[r²SCAN+rVV10 with HSE06 band edges] trigonal CaI2(0001) on a cubic SrTiO3(110) substrate: hole barrier from CaI2 into SrTiO3 = 0.130 eV, electron barrier from SrTiO3 into CaI2 = 1.07 eV
[r²SCAN+rVV10 with HSE06 band edges] single-layer SnS/Sn(101) interface (remark: this method failed a lab check: a barrier's change between two contacts, against spectra): n-type Schottky barrier height = 0.922 eV, p-type Schottky barrier height = 1.22 eV